Q: What does DFT-r2SCAN give for the (010) surface of Rb2HOBr [P21/m] (6.6 Å film)?
A: The surface energy is 0.26 J/m2.